Calculated properties

## a shorted capacitor of tetragonal (P4mm) BaTiO3 (001) between RuO2-ended SrRuO3(001) electrodes, 21 cation planes thick, ending in BaO, cubic perovskite SrRuO3 strained to fit the film, abrupt single-domain model
r²SCAN+rVV10 results
remark: not checked against measurements; sensitive to spin; a band edge is near the Fermi level in r2SCAN+rVV10, so carriers may spill into the film
dielectric displacement at the film centre: 23.8 μC cm⁻²

## a shorted capacitor of tetragonal (P4mm) PbTiO3 (001) between SrO-ended SrRuO3(001) electrodes, 17 cation planes thick, ending in TiO2, cubic perovskite SrRuO3 strained to fit the film, abrupt single-domain model, with Zr in place of all the outermost cations at its top interface, polarized toward the top interface
r²SCAN+rVV10 results
remark: not checked against measurements; sensitive to spin; a band edge is near the Fermi level in r2SCAN+rVV10, so carriers may spill into the film
dielectric displacement at the film centre: 60.4 μC cm⁻²

## wurtzite ZnO(0001) thin-film capacitor with its top and bottom Pd(111) electrodes shorted together, 8-cation-layer film, fcc Pd electrodes strained to the film's lattice, monodomain, sharp interfaces
r²SCAN+rVV10 results
remark: not checked against measurements; sensitive to spin; a band edge is near the Fermi level in r2SCAN+rVV10, so carriers may spill into the film
dielectric displacement at the film centre: 85.9 μC cm⁻²

## a shorted capacitor of wurtzite AlN (0001) between Ru(0001) electrodes, 10 cation planes thick, hcp Ru strained to fit the film, abrupt single-domain model
r²SCAN+rVV10 results
remark: not checked against measurements; sensitive to the k-mesh
dielectric displacement at the film centre: 135.9 μC cm⁻²

## short-circuited Rh(001)/KNbO3(001)/Rh(001) capacitor with a tetragonal P4mm film, 17 cation planes thick, ending in NbO2, fcc Rh strained to fit the film, abrupt single-domain model
r²SCAN+rVV10 results
remark: not checked against measurements; sensitive to the k-mesh; carriers spilled into the film in r2SCAN+rVV10, so barriers and fields reflect a pinned band edge, not the interface
dielectric displacement at the film centre: 27.6 μC cm⁻²

## IrAl(110)/Pca2_1-HfO2(001)/IrAl(110) heterostructure under short-circuit boundary conditions, single-domain film of 8 cation layers, sharp interfaces, IrAl (CsCl structure) strained to the film lattice, P relative to cubic fluorite
r²SCAN+rVV10 results
remark: not checked against measurements; sensitive to the k-mesh
dielectric displacement at the film centre: 56.4 μC cm⁻²